Mo(110) (clean surface), surface Mo atom (bonded to 10 Mo, and to O of the adsorbate; 0.1 Å above the adsorbate-free surface's top heavy atom; one of 2 alike) beside intact adsorbed SO2, adsorbate coverage of 0.89 per nm² / r²SCAN on r²SCAN+rVV10 geometries (remark: at best metastable, as a reacted form is lower) / Mo Bader charge (ground state): 0.29 e / q_Bader(Mo) with the core hole (hole charge included): -0.15 e